| crystal | symmetry | case | theory | calculated smallest direct gap [eV] |
|---|---|---|---|---|
| AgLiCl2 | R-3m | (10-10) surface, 7.5 Å film | HSE03 | 3.430 |
| wurtzite SiGe | - | (10-10) slab, hydrogen-terminated film, 10.2 Å thick | DFT-PBE | 0.836 |
| Li4PH | I4_1/a | (001) slab, t_film = 12.1 Å | HSE06@PBE | 2.242 |
| Y2HfGeO7 | Cm | - | HSE06@PBE | 6.123 |